| Crystal | Theory | Remark | Hopping diffusion barrier in the easiest direction [eV] |
|---|---|---|---|
| a single B adatom on bare TaC(100) | rev-vdW-DF2 | the same calculation in r2SCAN+rVV10 missed its lab check on barriers | 0.321 |